Within r2SCAN-D4//ωB97X-D3(BJ), gaseous MoCl(NCMe)⁻ (quintet, rearranged, anion of: (acetonitrile)chloromolybdenum) (remark: the singlet is spin-contaminated, so the true gap may differ much) is found to have an electronic energy of the singlet state with respect to the quintet state of 0.69 eV.